Calculated properties

Compound	System	Theory	Remark	Quadrupole coupling C_Q of ¹⁷O [MHz]
low-density amorphous structure of InGaZnO4 at 5.24 grams per cubic centimetre	O atom (bonded to 2 In, 1 Ga and 1 Zn; 3.86 Å from the defect) at interstitial H (charge +1; as a hydroxyl; nearest metals Ga at 2.4 Å, Zn at 2.4 Å, In at 3.1 Å, Ga at 3.3 Å and Ga at 3.3 Å)	HSE06 on r2SCAN geometries	such values missed their lab check; a learned potential made the glass; the sign means little, as η is near 1	-2.40